First-principles data

According to DFT (r2SCAN), Nb3TaVN5 (Cm) (-2% isotropic strain within the (001) plane) has an energy relative to the unstrained cell of 19.73 meV/atom and a mean in-plane stress, positive in tension of -15.34 GPa. According to SCAN, MgCd3SeTe3 (P3m1) has a hole mass (harmonic mean over directions) of 0.283 m_e and a median energy of the optical transitions of 4.804 eV. At the DFT (LDA) level, Y3CuSe6 (P-1) ([001] axis strained uniaxially by +1%) shows a calculated band gap of 0.0 eV. According to MACE-MPA-0 (machine-learned potential), LaY2RhPd2Al3 (Amm2) has a lowest optical phonon at the zone centre (negative if imaginary) of 76.95 cm⁻¹.